Computed values

| compound | symmetry | system | theory | remark | result |
|---|---|---|---|---|---|
| monoclinic ZrO2 | - | defect pair of a N atom occupying an O lattice site and a Mg atom occupying a Zr lattice site, lowest-energy configuration for each charge state | DD-r2SCAN | not checked against measurements | lowest principal value of the force dipole tensor at defect charge q = +1, Fermi level at the top of the valence band (positive when it dilates the crystal) -3.4 eV; elastic dipole tensor, middle principal component, q = +1, EF at VBM, positive if the defect expands the lattice 3.6 eV; largest eigenvalue of the defect force-dipole tensor at charge +1, with the Fermi level at the valence band edge (positive when the defect expands the lattice) 8.8 eV |
| ZrHfO4 | Pc | defect pair of a Ta atom occupying a Hf lattice site and a La atom occupying a Hf lattice site, ordered alloy, lowest-energy configuration for each charge state | HSE | the supercell may bias an open shell's anisotropy; not checked against measurements | lowest principal value of the force dipole tensor at defect charge q = -1, Fermi level at the top of the valence band (positive when it dilates the crystal) 12.4 eV; elastic dipole tensor, middle principal component, q = -1, EF at VBM, positive if the defect expands the lattice 18.0 eV; largest eigenvalue of the defect force-dipole tensor at charge -1, with the Fermi level at the valence band edge (positive when the defect expands the lattice) 23.0 eV |
| wurtzite GaN | P63mc | Cd on Ga's site next to Cd on Ga's site, in its lowest form at each charge | HSE | not checked against measurements | lowest principal value of the force dipole tensor at defect charge q = -1, Fermi level at the top of the valence band (positive when it dilates the crystal) 17.2 eV; elastic dipole tensor, middle principal component, q = -1, EF at VBM, positive if the defect expands the lattice 22.2 eV; largest eigenvalue of the defect force-dipole tensor at charge -1, with the Fermi level at the valence band edge (positive when the defect expands the lattice) 23.7 eV |
| alpha-Al2O3 | R-3c | defect pair of an Y atom occupying an Al lattice site and a Cl atom occupying an O lattice site, lowest-energy configuration for each charge state | HSE | not checked against measurements | lowest principal value of the force dipole tensor at defect charge q = +1, Fermi level at the top of the valence band (positive when it dilates the crystal) 27.3 eV; elastic dipole tensor, middle principal component, q = +1, EF at VBM, positive if the defect expands the lattice 39.5 eV; largest eigenvalue of the defect force-dipole tensor at charge +1, with the Fermi level at the valence band edge (positive when the defect expands the lattice) 44.6 eV |
| α-quartz SiO2 | P3221 | N on O's site next to N on O's site, in its lowest form at each charge | r²SCAN | the supercell may bias an open shell's anisotropy; depends on the cell's size; not checked against measurements | lowest principal value of the force dipole tensor at defect charge q = +1, Fermi level at the top of the valence band (positive when it dilates the crystal) -13.6 eV; elastic dipole tensor, middle principal component, q = +1, EF at VBM, positive if the defect expands the lattice -6.6 eV; largest eigenvalue of the defect force-dipole tensor at charge +1, with the Fermi level at the valence band edge (positive when the defect expands the lattice) 3.0 eV |
| ferroelectric orthorhombic HfO2 | - | defect pair of an Y atom occupying a Hf lattice site and a Sr atom occupying a Hf lattice site, lowest-energy configuration for each charge state | DD-r2SCAN | the pair may not be bound; not checked against measurements | lowest principal value of the force dipole tensor at defect charge q = -3, Fermi level at the top of the valence band (positive when it dilates the crystal) 25.6 eV; elastic dipole tensor, middle principal component, q = -3, EF at VBM, positive if the defect expands the lattice 34.2 eV; largest eigenvalue of the defect force-dipole tensor at charge -3, with the Fermi level at the valence band edge (positive when the defect expands the lattice) 45.3 eV |
| 4H-SiC | - | defect pair of a Be atom occupying a Si lattice site and an Al atom occupying a Si lattice site, lowest-energy configuration for each charge state | DD-r2SCAN | the spin is unsure; not checked against measurements | lowest eigenvalue of the elastic dipole tensor in charge state 0 (positive for lattice expansion) 0.0 eV; second-largest principal component of the elastic dipole tensor for charge state 0 (positive if the defect expands the lattice) 6.8 eV; largest principal value of the elastic dipole tensor in charge state 0 (positive for lattice expansion) 8.1 eV |